DFT results

BaAg₂CuV₂O₈ [No. 2] by DFT-r2SCAN -> calculated band gap 1.15 eV
CsDyZnSe₃ [No. 63] by DFT-HSE06 (remark: 4f levels left out) -> calculated band gap 3.01 eV
CdBe₂Te₃ [No. 43] by r2SCAN+rVV10 -> electrons' distance to the next band at their edge 0.23 eV, holes' least distance to the next band, among the states near their edge 0.00 eV, hole mass in the lightest direction 0.31 mₑ, hole mass in the heaviest direction 1.44 mₑ, distance from the holes' edge to the other spin's 0.00 eV, holes' distance to the next band at their edge 0.04 eV
NbGa₂₆As₂₇ [No. 216] by DFT-r2SCAN -> net magnetic moment 0.00 μB per atom
Cu₂MgGeTe₄ [No. 121], (001) facet by DFT-r2SCAN (remark: may be polar) -> surface energy 0.77 J/m²
orthorhombic scandium tungstate, (100) facet by RPBE -> adsorption energy of H by RPBE 1.29 eV
Pd₄₈GaP₁₅ [No. 8] by DFT-r2SCAN -> net magnetic moment 0.00 μB per atom
CsYS₄ [No. 125] by an optimally tuned hybrid (PBE-based) -> tuned share of exact exchange at short range 29.1 %, spread of the Wannier function that it's tuned on 2.59 Å²